Calculated properties

## NiAs-type MgS (P63/mmc), bands: hse06, direction: fastest, kelvin: 600, field: 100, length: 50
ensemble Monte Carlo (on r2SCAN's valleys corrected by HSE06) results
remark: with couplings borrowed from higher states
Monte Carlo electron mobility along the field at 600 K: 35 cm² V⁻¹ s⁻¹

## CdSiP2 (Pna21), bands: hse06, direction: fastest, kelvin: 600, field: 100, length: 50
ensemble Monte Carlo (on r2SCAN's valleys corrected by HSE06) results
remark: with couplings borrowed from higher states
Monte Carlo electron mobility along the field at 600 K: 55 cm² V⁻¹ s⁻¹